When platinum substituting for copper (next to 2 Cu) in Cu<sub>3</sub>NiLa<sub>3</sub> (P-1) (substitution level 1/12) is calculated with r2SCAN+SOC, the mean density of states in a window of roughly ±0.4 eV centred on E<sub>F</sub> is 0.712 states/eV per atom.

We ran HISS+SOC on the neutral germanium vacancy in Al<sub>3</sub>PtY<sub>3</sub>Ge<sub>2</sub> (P-62m) (27-atom supercell) and found that its mean density of states in a window of roughly ±0.4 eV centred on E<sub>F</sub> is 0.290 states/eV per atom.

We ran HSE06 on Zn substituting for Al in YAlC (Cmcm) (1 in 12) and found that its mean density of states in a window of roughly ±0.4 eV centred on E<sub>F</sub> is 0.098 states/eV per atom.

We ran TASK on manganese substituting for cobalt in AlCu<sub>6</sub>Co (R-3m) (substitution level 1/4) and found that its mean density of states in a window of roughly ±0.4 eV centred on E<sub>F</sub> is 0.333 states/eV per atom, its spin polarisation near the Fermi level is -21.96 %, its net spin magnetisation per cell is 10.47 Bohr magnetons and its maximum atom-resolved spin moment is 4.154 Bohr magnetons.

We ran r2SCAN+SOC on Au substituting for Cu in TiAgCu4 (F-43m) (1 in 16) and found that its mean density of states in a window of roughly ±0.4 eV centred on E<sub>F</sub> is 0.594 states/eV per atom.

When the neutral chromium vacancy (site 2 of 2) in Cr<sub>2</sub>SrBa<sub>2</sub>O<sub>8</sub> (R3m) (26-atom supercell) is calculated with r²SCAN, the mean density of states in a window of roughly ±0.4 eV centred on E<sub>F</sub> is 0.431 states/eV per atom, the spin polarisation near the Fermi level is 29.00 %, the net spin magnetisation per cell is 4.475 Bohr magnetons and the maximum atom-resolved spin moment is 0.833 Bohr magnetons.

When the neutral gallium vacancy (site 1 of 3) in Ga<sub>3</sub>PdSc<sub>4</sub> (Pmm2) (32-atom supercell) is calculated with GAM, the mean density of states in a window of roughly ±0.4 eV centred on E<sub>F</sub> is 0.894 states/eV per atom.

We ran r2SCAN+D3(BJ) on neutral interstitial phosphorus in Zr<sub>5</sub>P<sub>2</sub>Se<sub>4</sub> (C2/m) (33-atom supercell) (remark: doubtful) and found that its mean density of states in a window of roughly ±0.4 eV centred on E<sub>F</sub> is 0.334 states/eV per atom.

We ran r2SCAN+SOC on antimony substituting for germanium (site 2 of 2) in Rh<sub>2</sub>CaBaGe<sub>2</sub> (P4mm) (substitution level 1/8) (remark: doubtful: the average over energy may be far from the value at the Fermi level itself, and can even change the other way) and found that its mean density of states in a window of roughly ±0.4 eV centred on E<sub>F</sub> is 0.491 states/eV per atom.

When lithium substituting for magnesium (4-fold site) in Mg<sub>2</sub>Ge (P31m) (substitution level 1/18) is calculated with HSE06, the mean density of states in a window of roughly ±0.4 eV centred on E<sub>F</sub> is 0.180 states/eV per atom.

When gallium substituting for silicon (site 1 of 3) in ZnPt<sub>3</sub>Ca<sub>2</sub>Si<sub>4</sub> (C222) (substitution level 1/12) is calculated with HSE06, the mean density of states in a window of roughly ±0.4 eV centred on E<sub>F</sub> is 0.328 states/eV per atom.

We ran HISS on Sn<sub>3</sub>Au<sub>8</sub>Ba<sub>3</sub> (P-1) and found that its mean density of states in a window of roughly ±0.4 eV centred on E<sub>F</sub> is 0.342 states/eV per atom.

We ran HSE06 on silicon substituting for magnesium in spinel VMg<sub>2</sub>O<sub>4</sub> (substitution level 1/8) and found that its mean density of states in a window of roughly ±0.4 eV centred on E<sub>F</sub> is 0.000 states/eV per atom, its net spin magnetisation per cell is 6 Bohr magnetons and its maximum atom-resolved spin moment is 1.578 Bohr magnetons.

We ran HSE06 on gallium substituting for aluminum (site 1 of 2) in Al<sub>3</sub>Ru<sub>4</sub>W (I4/mmm) (substitution level 1/12) and found that its mean density of states in a window of roughly ±0.4 eV centred on E<sub>F</sub> is 0.217 states/eV per atom.

When a neutral sulfur-on-tin antisite defect in SnZrS<sub>2</sub>Te<sub>2</sub> (P-3m1) (24-atom supercell) is calculated with rev-vdW-DF2, the mean density of states in a window of roughly ±0.4 eV centred on E<sub>F</sub> is 0.440 states/eV per atom.

We ran AM05 on Au<sub>2</sub>GeSb (R-3m) and found that its mean density of states in a window of roughly ±0.4 eV centred on E<sub>F</sub> is 0.451 states/eV per atom.

When a neutral sulfur-on-platinum antisite defect in PtSTe (C2/m) (36-atom supercell) is calculated with rVV10, the mean density of states in a window of roughly ±0.4 eV centred on E<sub>F</sub> is 0.315 states/eV per atom.

We ran HSE06 on germanium substituting for gallium in GaRu<sub>2</sub>Y<sub>5</sub> (Fmmm) (substitution level 1/4) and found that its mean density of states in a window of roughly ±0.4 eV centred on E<sub>F</sub> is 0.613 states/eV per atom.

When nickel substituting for platinum (site 1 of 3) in Al<sub>3</sub>Pt<sub>4</sub>La<sub>2</sub>Si (P-4m2) (substitution level 1/16) is calculated with HSEsol, the mean density of states in a window of roughly ±0.4 eV centred on E<sub>F</sub> is 0.481 states/eV per atom.

When the neutral hydrogen interstitial in Sn<sub>4</sub>Cu<sub>3</sub>Ag<sub>9</sub> (Pm) (32-atom supercell) is calculated with r2SCAN+D3(BJ)-ATM (remark: doubtful: the k-mesh, or the interpolation on it, may be too coarse), the mean density of states in a window of roughly ±0.4 eV centred on E<sub>F</sub> is 0.265 states/eV per atom.

We ran SOGGA11 on a neutral Mo vacancy (6-fold site) in Mo9NiSi6 (C2) (32-atom cell) and found that its mean density of states in a window of roughly ±0.4 eV centred on E<sub>F</sub> is 0.556 states/eV per atom.

We ran HSEsol on Ti<sub>4</sub>O (Pmmm) and found that its mean density of states in a window of roughly ±0.4 eV centred on E<sub>F</sub> is 0.458 states/eV per atom.

We ran GGA-PBEsol on Cu<sub>3</sub>Ba<sub>4</sub> (C2/m) and found that its mean density of states in a window of roughly ±0.4 eV centred on E<sub>F</sub> is 0.860 states/eV per atom, its G<sub>VRH</sub> is 8.70 GPa, its isotropic Young's modulus in the Voigt–Reuss–Hill (VRH) scheme is 22.43 GPa, its Hill-averaged Poisson ratio is 0.290, its polycrystalline P-wave velocity is 2.433 km/s and its speed of sound (shear waves, polycrystal) is 1.324 km/s.

When Hf<sub>2</sub>PSeS (P1) is calculated with OFR2, the mean density of states in a window of roughly ±0.4 eV centred on E<sub>F</sub> is 0.286 states/eV per atom.

We ran r²SCAN on zinc substituting for aluminum (10-fold site) in Al<sub>2</sub>Ni (I4/mmm) (substitution level 1/20) and found that its mean density of states in a window of roughly ±0.4 eV centred on E<sub>F</sub> is 0.380 states/eV per atom.

When the neutral tantalum vacancy in TaTi<sub>2</sub>C<sub>2</sub>N (P-3m1) (24-atom supercell) is calculated with OFR2, the mean density of states in a window of roughly ±0.4 eV centred on E<sub>F</sub> is 0.215 states/eV per atom.

We ran HSE06 on Ag substituting for In (5-fold site) in Ba2Mg4In3Ga (C222) (1 in 9) and found that its mean density of states in a window of roughly ±0.4 eV centred on E<sub>F</sub> is 0.506 states/eV per atom.

When WMoIr3Co3 (P-6m2) is calculated with HISS, the mean density of states in a window of roughly ±0.4 eV centred on E<sub>F</sub> is 0.247 states/eV per atom, the spin polarisation near the Fermi level is 34.59 % and the maximum atom-resolved spin moment is 2.067 Bohr magnetons.

When Ti3TaC2 (P63/mmc) is calculated with r²SCAN, the mean density of states in a window of roughly ±0.4 eV centred on E<sub>F</sub> is 0.576 states/eV per atom.

When WAs2 (C2/m) is calculated with SG4, the mean density of states in a window of roughly ±0.4 eV centred on E<sub>F</sub> is 0.395 states/eV per atom.

When SnZnCrSe4 (Imma) is calculated with r²SCAN, the mean density of states in a window of roughly ±0.4 eV centred on E<sub>F</sub> is 0.334 states/eV per atom, the spin polarisation near the Fermi level is 29.80 % and the maximum atom-resolved spin moment is 3.186 Bohr magnetons.

When palladium substituting for tungsten in hP12-WB<sub>2</sub> (P6<sub>3</sub>/mmc) (with 25% palladium) is calculated with HSE06, the mean density of states in a window of roughly ±0.4 eV centred on E<sub>F</sub> is 0.193 states/eV per atom.